Calculated properties

V_O defect in amorphous InGaZnO4 with a low density of 5.53 g/cm³ (O–(2 In, 2 Ga) sites, mean value) was studied in DFT-r2SCAN (remark: a learned potential made the glass; not checked against measurements), where its ΔE_site relative to the average oxygen site (charge +2) equals -0.23 eV.
H interstitial in amorphous In-Ga-O (In:Ga = 1:5) (averaged over O sites coordinated by 2 Ga) was studied in DFT-r2SCAN (remark: a learned potential made the glass; not checked against measurements), where its ΔE_site relative to the average oxygen site (charge +1) equals -0.58 eV.
vacant O site in amorphous In–Zn oxide (In:Zn = 1:2) (O–(1 In, 2 Zn) sites, mean value) was studied in DFT-r2SCAN (remark: a learned potential made the glass; not checked against measurements), where its ΔE_site relative to the average oxygen site (charge +2) equals 0.02 eV.
V_O defect in amorphous In-Ga-Zn oxide, In/Ga/Zn = 2/1/3 (O site avg., first neighbours = 1 In + 1 Ga + 1 Zn) was studied in DFT-r2SCAN (remark: a learned potential made the glass; not checked against measurements), where its ΔE_site relative to the average oxygen site (charge +2) equals 0.17 eV.
V_O defect in amorphous In-Ga-Zn oxide, In/Ga/Zn = 3/2/1 (O–(2 In, 2 Zn) sites, mean value) was studied in DFT-r2SCAN (remark: a learned potential made the glass; not checked against measurements), where its ΔE_site relative to the average oxygen site (charge +2) equals 0.18 eV.
a-In-Ga-Zn-O (In:Ga:Zn = 1:1:2) containing an H_i defect (O–(1 In, 2 Zn) sites, mean value) was studied in DFT-r2SCAN (remark: a learned potential made the glass; not checked against measurements), where its ΔE_site relative to the average oxygen site (charge +1) equals -0.39 eV.